Crystal; Space group; Case; Method; Electron effective mass m* [m_e]
magnesium hafnate (MgHfO3); P4mm; at the lattice parameters of MgTiO3; mBJ; 0.50